DFT results

Mo$_{16}$AgAu in C2/m, #12, -0.8% [100] uniaxial strain by HSE12 → calculated band gap 0.00 eV
TaRhCu$_{4}$ in F$\bar{4}$3m, #216 by SCAN+rVV10 → calculated band gap 0.00 eV
Ag$_{4}$SbBi in F$\bar{4}$3m, #216 by r²SCAN → calculated band gap 0.00 eV
Ti$_{2}$Mo in C2/m, #12 by HSE → calculated band gap 0.00 eV